Simulation summary

ZnSe, Niᵢ; DFT-HSE06 (remark: a lower state may be missing; this method missed its lab check on levels); zero-phonon line for hole capture in charge state 0: 1.88 eV; relaxation energy for hole capture in charge state 0: 0.37 eV; average phonon energy for hole capture in charge state 0: 23 meV; HR factor S, lower limit (h⁺ capture, charge state 0): 16.3; classical barrier for nonradiative hole capture in charge state 0: 1.55 eV; emission peak energy for radiative hole capture in charge state 0: 1.51 eV
ordered Ge₀.₂₅Si₀.₇₅ [P4̄m2], Cr_Si, an ordered alloy, on the 2g site with 2 Si + 2 Ge neighbours at a mean 2.38 Å; DD-RSH-CAM (remark: this method missed its lab check on levels); zero-phonon line for hole capture in charge state -1: 0.65 eV; relaxation energy for hole capture in charge state -1: 0.15 eV; average phonon energy for hole capture in charge state -1: 27 meV; HR factor S, lower limit (h⁺ capture, charge state -1): 5.5; classical barrier for nonradiative hole capture in charge state -1: 0.43 eV; emission peak energy for radiative hole capture in charge state -1: 0.50 eV